DFT results

FeNi₅Pt in Imm2, No. 44
functional: PBEsol
volume: 11.3 Å3/atom

NSc₂Sn in P6₃/mmc, No. 194, neutral Nᵢ defect, 32-atom cell
functional: HSE06
average DOS within approximately ±0.4 eV of the Fermi level: 0.276 states/eV per atom

Ga₂Os in Fddd, No. 70
functional: BLYP
computed E_g: 0.65 eV

Br₅MoORb₂ in I4mm, No. 107, Ta_Mo defect, 1 in 4
functional: DD-PBE0
computed maximum gap around the Fermi energy: 3.683 eV
computed HOMO-LUMO energy gap ΔE_HL: 3.683 eV
net magnetic moment of the simulation cell (spin only): 3 μB
largest on-site spin moment: 0.916 μB

AuTa₃ in P4/mmm, No. 123, neutral V_Au defect, 32-atom cell
functional: PBEsol
average DOS within approximately ±0.4 eV of the Fermi level: 0.879 states/eV per atom

Nb₃Zn in Pm3̄n, No. 223
functional: HSE06
average DOS within approximately ±0.4 eV of the Fermi level: 0.962 states/eV per atom

HfSe₂TaTe₄Zr in Cm, No. 8
functional: HSE06+D3(BJ)
average DOS within approximately ±0.4 eV of the Fermi level: 0.306 states/eV per atom
enthalpy of mixing ΔH_mix from the Cm end members HfZrTaTe₆ and HfZrTaSe₆: 3.349 meV per atom

rutile MgF2 in P42/mnm, (001) surface, 13.8 Å film
functional: HSE12
IP: 9.85 eV

Al₈Cu₂IrRu in C222, No. 21, neutral Cu_Al defect (next to 11 Al, 2 Cu and 2 Ru), 36-atom cell
functional: HSE06
average DOS within approximately ±0.4 eV of the Fermi level: 0.292 states/eV per atom

N₅Nb₂TiZr₂ in I4mm, No. 107, Se_N defect (next to 2 Nb and 4 Zr), 1 in 25
functional: r2SCAN
energy of substitution: 5.15 eV

Al₂PdSc₄Zn in R3̄m, No. 166, neutral V_Al defect, 32-atom cell, from the pure elements
functional: r2SCAN+D3(BJ)-ATM
E_f: 1.56 eV

Bi2Si2O7 in C2/m, In substituting for Si, 1 in 6
functional: LDA
remark: doubtful: it includes the strain energy of another functional's geometry
energy of substitution: 6.15 eV

BaPtZn in P63/mmc
functional: r2SCAN
a-axis length: 4.433 Å
unit-cell edge length c: 18.38 Å

BeMgO₄Zn₂ in I4̄2m, No. 121, neutral V_Zn defect, 40-atom cell
functional: rMS-RPBEl
net magnetic moment of the simulation cell (spin only): 2 μB
largest on-site spin moment: 0.301 μB

AgAu₈Pd₂, film with its surfaces parallel to the (110) planes, about 8 Å thick (on the ordered crystal's own axes), with Ni for the outermost Au
functional: HSE06
computed E_g: 0.00 eV

Ge2Bi2S5 in P-3m1, sheet, 2 layers
functional: rVV10
conduction band minimum below the vacuum level: 5.29 eV

TaNbN in P21/m
functional: PET-OMAD-S (machine-learned potential)
volume: 13.2 Å3/atom

AgAu₅Sc₆, film with its surfaces parallel to the (010) planes, about 7 Å thick ({110} on the underlying cubic axes), with Li for the outermost Au
functional: HSE06
workfunction: 3.69 eV

K₂O₆RuTa in Fm3̄m, No. 225, Ti_Ta defect, 1 in 4
functional: r2SCAN
remark: not the ground state
average nearest-neighbor distance at the 6-coordinate dopant site: 1.990 Å

Sc2HfGa in P4/mmm, (110) surface, 4.5 Å film
functional: PBEsol+SOC
average DOS within approximately ±0.2 eV of the Fermi level: 0.974 states/eV per atom

Hf3ZrCo4Ni4In4 in P-43m
functional: r2SCAN+rVV10
remark: doubtful: it includes the strain energy of another functional's geometry
enthalpy of mixing ΔH_mix from the F4̄3m end members HfCoNiIn and ZrCoNiIn: 0.158 meV per atom

Br₄HgTi₂ in C2/m, No. 12
functional: HSE06
computed minimum direct band gap: 0.780 eV

Ge₂Hf₂NbTa in Immm, No. 71, Sc_Hf defect, 1 in 10
functional: HSE06
average DOS within approximately ±0.4 eV of the Fermi level: 0.396 states/eV per atom

SrTcO3 in C2/m, (001) surface, 12.3 Å film
functional: r2SCAN+D3(BJ)-ATM
workfunction: 3.86 eV